Computed values

With r2SCAN ΔSCF on r2SCAN+rVV10 geometries, we obtain for a surface Hf atom (bonded to 6 O, and to Br of the adsorbate; 1.5 Å below the adsorbate-free surface's top heavy atom) beside the adsorbed product of the step O-HfBr3* + H2O → O-HfBr2(OH)* + HBr (earlier: HfBr4 binds at O-H and loses Br as HBr) on hydroxylated monoclinic HfO2(-111), with 2.3 terminal OH and 2.3 bridging OH per nm² (coverage 0.76 per nm²) (remark: its lab check passed, but had no case like this; its calibration, in a metal, may not carry over; the product may have lower forms; less sure for a transition metal in a compound) a core-level Hf 4f7/2 binding energy (from the vacuum level of the adsorbate-free surface, calibrated to one measured line) of 21.84 eV.